First-principles data

At the PBEsol level, a substitutional Nb impurity at the Sc site (site 3 of 3) in tetragonal YSc3Cu4 (space group P4/mmm) (1 out of 12) shows a substitution energy of 1.17 eV.

According to HSE03, tetragonal MgLa2Sn9 (space group P4/mmm) has a density of states within about 0.4 eV of the Fermi level of 0.444 states/eV per atom.

According to AK13, a substitutional P impurity at the As site in triclinic H2CuFe2As2O10 (space group P-1) (1 out of 4) (remark: not the ground state) has a net spin moment of the cell of 22 μB and a largest spin moment on one atom of 4.171 μB.

At the HSE06 level, a substitutional P impurity at the Si site (site 4 of 9) in orthorhombic Sn2GeSi9 (space group Pmm2) (1 out of 36) (remark: doubtful: it includes the strain energy of another functional's geometry) shows a substitution energy of 0.47 eV.

According to PBEsol, the (001) surface of MgSi2O5 (space group Cmcm) (19.2 Å film) has a surface energy of 1.03 J/m2.

According to optB86b-vdW, the (11-20) surface of LaOH (space group R-3m) (10.0 Å film) has an electron affinity of 1.73 eV.

According to r2SCAN+rVV10, the (110) wolframite-type MgMoO4 surface (3.6 Å thick film) has an ionization energy of 7.25 eV.

According to mBEEF, the (100) surface of In2GaPSb2 (space group I-4m2) (6.6 Å film) (remark: doubtful: it includes the strain energy of another functional's geometry) has a surface energy of 0.53 J/m2.

At the r2SCAN+D3(BJ) level, monoclinic Ga4Al2In2TeSe3S4 (space group Cm) shows a mean electron effective mass of 0.18 m_e.

According to r²SCAN, a neutral W-on-Cr antisite defect in orthorhombic WCrB (space group Immm) (30-atom supercell, referenced to the pure elements) has a formation energy of 0.85 eV.

According to r²SCAN, a substitutional Se impurity at the Cl site in trigonal CsYSnCl6 (space group P312) (5.56% Se doping) (remark: doubtful: the cells may differ in a second way, such as a distortion that only some of them made, so their differences needn't come from the stated change) has a change in volume per atom of -3.729 %.

According to HSE06, the (010) orthorhombic Hf2Zr2NbN5 surface (space group Imm2) (6.8 Å thick film) (remark: doubtful) has a density of states within about 0.2 eV of the Fermi level of 0.256 states/eV per atom.

At the MS-PBEl level, a substitutional O impurity at the N site (site 2 of 3) in hexagonal Ti2W3N5 (space group P-6m2) (1 out of 20) (remark: doubtful: it includes the strain energy of another functional's geometry) shows a substitution energy of -0.38 eV.

At the SOGGA level, tetragonal Y3Ag2Al (space group P4/mmm) (remark: doubtful: it includes the strain energy of another functional's geometry) shows a formation energy of -0.35 eV/atom.

At the HSE03 level, a two-dimensional crystal of monoclinic NiNb2S4Se2 (space group C2/m) (2 layers thick) shows a work function of 5.54 eV.

At the r²SCAN level, a neutral native Pd interstitial in tetragonal Ca2ZrPd9 (space group P4/mmm) (24-atom supercell, referenced to the pure elements) shows a formation energy of 2.09 eV.

At the r2SCAN+rVV10 level, In substituting for W in D019 WIr3 (space group P63/mmc) (1 in 6) shows a density of states within about 0.4 eV of the Fermi level of 0.426 states/eV per atom.

According to WC, a substitutional Sb impurity at the As site in monoclinic Sc4GeAsTe2 (space group P2/m) (1 out of 4) has a density of states within about 0.4 eV of the Fermi level of 0.365 states/eV per atom.

According to PBEsol, the (11-20) surface of BaIrIn2 (space group R3m) (4.7 Å film) has a density of states within about 0.2 eV of the Fermi level of 0.744 states/eV per atom.

According to HSE06, the (11-20) rhombohedral InAl3As3Sb surface (space group R3m) (4.2 Å thick film) has a computed band gap of 2.38 eV.

According to HSE06, the (001) orthorhombic YGeBi surface (space group Cmcm) (6.2 Å thick film) has a computed band gap of 0.00 eV.

According to r²SCAN, a neutral O vacancy (3-fold site) in K4Hf5O12 (space group P-3m1) (42-atom cell, from the pure elements) (remark: doubtful) has a formation energy of 6.72 eV.

At the LDA level, a two-dimensional crystal of orthorhombic ScSeCl (space group Pmmn) (3 layers thick) shows a computed smallest direct gap of 1.325 eV.

According to r²SCAN, monoclinic Ag9Cu9Al16In2 (space group Cm) (two widely spaced dopants) has a shortest distance between the two In atoms of 5.132 Å.